First-principles data

According to RPBE, InNbS₂ [P-6m2] has a length of lattice vector a of 3.377 Å and a lattice parameter c of 9.023 Å.

According to r2SCAN, an O atom (bonded to 2 Ga and 2 Zn; 3.32 Å from the defect) at interstitial H (charge -1; as H on metal; nearest metals Ga at 1.7 Å, Ga at 1.7 Å, Ga at 2.8 Å, Ga at 3.1 Å and Zn at 3.3 Å) in a-In–Ga–Zn–O with cation ratio In:Ga:Zn = 2:1:1 (remark: such values missed their lab check; a learned potential made the glass; usually not the lowest form at this charge) has a ¹⁷O C_Q of -3.18 MHz and a quadrupolar asymmetry of 0.63.